r2SCAN+D3(BJ) gives a nanosheet of Hf3TaSe4Te4 (#8) (2-layer-thick film) a work function of 4.82 eV.

DFT-PBEsol gives ordered SrHf0.5Ti0.5O3 (#87) a mean electronic relative permittivity of 5.252, a long-wavelength refractive index (mean over directions) of 2.292 and a birefringence (extraordinary less ordinary index) of 0.018.

r2SCAN+D3(BJ)-ATM predicts that the point defect Sn_V in Sr2VN3 (#15) (on 1 of 4 sublattice sites) has a net spin moment of the cell of 1 μB and a largest spin moment on one atom of 0.258 μB.

WC gives the neutral point defect Cd_Te (next to 1 Cd and 3 Zn) in Cd3Zn3S4Te2 (#8) (calculated in a cell of 36 atoms) a theoretical widest gap near the Fermi level of 0.655 eV and a theoretical gap between filled and empty levels of 0.655 eV.

DFT-r2SCAN predicts that ordered In0.8Al0.2P (#119) has a mean electron mass of 0.12 m_e.

DFT-r2SCAN gives the neutral point defect V_Hf (6-fold site) in Hf3Co4Si4 (#71) (calculated in a cell of 33 atoms) a mean outward shift of the defect site's first shell of neighbours of -0.130 Å and a largest shift of a host atom of 0.181 Å.

TASK gives ordered K0.25Na0.75HS (#1) (remark: doubtful) a hole mass (harmonic mean over directions) of 2.828 m_e.

DFT-HSE06 predicts that Se substituting for O in trigonal silver fulminate (AgNCO) (R-3) (1 in 6) has a theoretical widest gap near the Fermi level of 3.162 eV and a theoretical gap between filled and empty levels of 3.162 eV.

DFT (LDA) gives the (010) surface of Pb4SnS4Se (Cm) (6.3 Å film) a theoretical smallest direct gap of 0.721 eV.

vdW-DF2 predicts that Hf4CN (#109) has a density of states within about 0.4 eV of the Fermi level of 0.513 states/eV per atom.

r2SCAN+rVV10 predicts that Co2CuAl2 (#166) has a density of states within about 0.4 eV of the Fermi level of 0.583 states/eV per atom, a spin polarisation near the Fermi level of -39.73 % and a largest spin moment on one atom of 1.599 μB.

DFT-r2SCAN predicts that the neutral point defect V_Co (4-fold site) in MgCo6SbAs3 (#187) (33-atom cell, μ_i = μ_i(pure element)) has a defect formation energy of -0.14 eV.